DFT results

- amorphous In2O3 (a-In2O3), O atom (bonded to 4 In; 3.57 Å from the defect) at an O vacancy holding one H (charge +1; as H on metal; the missing O was bonded to 4 In; nearest metals In at 2.2 Å, In at 2.2 Å, In at 2.4 Å, In at 2.6 Å and In at 3.6 Å): r2SCAN (remark: such values missed their lab check; a learned potential made the glass; includes a lasting rearrangement of the glass) quadrupole coupling C_Q of ¹⁷O -2.85 MHz, field-gradient asymmetry η 0.39
- unsupported 5-cation-layer (111) slab cleaved from ferroelectric o-Hf0.5Zr0.5O2 (Pca21), polar axis along c, alternating Hf and Zr planes, 5 H2O adsorbed per 45 Å² surface cell on each side: r²SCAN on r²SCAN+rVV10 geometries (remark: not checked against measurements; some molecules are loosely bound and turn easily; sensitive to the arrangement of H) vacuum level at the polarization's positive face minus that at its negative face -2.61 eV
- electron-impact cracking of MnI(CO)4 gas to Mn(CO)4⁺ + I + 2e⁻: ωB97M-V//ωB97X-D3(BJ) (remark: not checked against measurements; far from the other functionals; a ground state's spin is unsure) thermochemical threshold energy at 0 K 9.33 eV
- reduced-density amorphous InGaZnO4 (ρ = 4.75 g cm⁻³), O atom (neighbours Ga at 1.85 Å (which has 4 O), Zn at 1.94 Å (4 O), In at 2.17 Å (5 O), In at 2.31 Å (5 O)), quenched structure 4, no defects, broadening of 1 eV, energy axis shifted so the ZnO peak matches experiment: r²SCAN with half a core hole (remark: not checked against measurements; a learned potential made the glass) peak cross-section of the O K-edge absorption (1st of 2 peaks) 0.94 Mb, peak cross-section of the O K-edge absorption (2nd of 2 peaks) 1.48 Mb